Q: What does r2SCAN meta-GGA give for KY2AuO4 [P-3m1, #164] (remark: or more)?
A: The largest principal effective mass of holes is 50 m0.

Task: estimate the a calculation of effective masses (r2SCAN on HSE06's structure, without spin-orbit coupling) result for LiGaAl2O2N2 [P-4m2, #115] (remark: or more).
Answer: largest principal effective mass of holes 50 m0

Task: estimate the r2SCAN meta-GGA result for HP1-SiS2.
Answer: largest principal effective mass of holes 8.54 m0, energy separation between the highest and second-highest valence bands at the VBM k-point 0.08 eV, smallest separation ΔE_min to the next band for near-edge hole states 0.00 eV and energy separation between the VBM and the opposite-spin valence band edge 0.00 eV

Q: What does r2SCAN meta-GGA give for Li3Cu2Al5S10 [Pna21] (remark: or more)?
A: The largest principal effective mass of holes is 50 m0.

Task: estimate the r2SCAN+rVV10 result for SbO(AsO4) [P212121] (remark: or more).
Answer: largest principal effective mass of holes 50 m0

Task: estimate the r2SCAN meta-GGA result for Mg3Be8Al6GeSiN16 [P3m1, #156] (remark: or more).
Answer: largest principal effective mass of holes 50 m0

Task: estimate the a calculation of effective masses (r2SCAN on HSE06's structure, without spin-orbit coupling) result for Ca3Ga4O9 [Cmm2, #35] (remark: or more).
Answer: largest principal effective mass of holes 50 m0

Task: estimate the r2SCAN meta-GGA result for AlSi2C2N [Cmc21, #36].
Answer: largest principal effective mass of holes 3.79 m0, energy separation between the highest and second-highest valence bands at the VBM k-point 0.06 eV, smallest separation ΔE_min to the next band for near-edge hole states 0.00 eV and energy separation between the VBM and the opposite-spin valence band edge 0.00 eV

Task: estimate the r2SCAN meta-GGA result for GdCu18In9Ga8O36 [P-3m1, #164].
Answer: largest principal effective mass of holes 10.1 m0, energy separation between the highest and second-highest valence bands at the VBM k-point 0.00 eV, smallest separation ΔE_min to the next band for near-edge hole states 0.00 eV and energy separation between the VBM and the opposite-spin valence band edge 0.01 eV

Q: What does r2SCAN meta-GGA give for Li2MgC3 [P-4n2, #118] (remark: or more)?
A: The largest principal effective mass of holes is 50 m0.

Task: estimate the r2SCAN+rVV10 result for RbKNa2Bi2Si2O7(CO3)2 [P-1, #2] (remark: or more).
Answer: largest principal effective mass of holes 50 m0

Task: estimate the r2SCAN meta-GGA result for IrAsS [Pca21, #29].
Answer: largest principal effective mass of holes 0.85 m0, energy separation between the highest and second-highest valence bands at the VBM k-point 0.18 eV, smallest separation ΔE_min to the next band for near-edge hole states 0.00 eV and energy separation between the VBM and the opposite-spin valence band edge 0.00 eV